TaTi2C3 (P-6m2) / PBEsol / electronic density of states near the Fermi level (within about 0.4 eV): 0.267 states/eV per atom
InGa3AlSb5 (R3m), -1% biaxial strain in the (0001) plane / PBE / (0001) out-of-plane strain: 0.502 %
ordered Ge0.25Si0.75 (Fmm2) / optB88-vdW / formation enthalpy: 0.13 eV atom⁻¹
2H-Si0.5Ge0.5, input structure: wurtzite (B4) / PBE / calculated smallest direct gap: 0.371 eV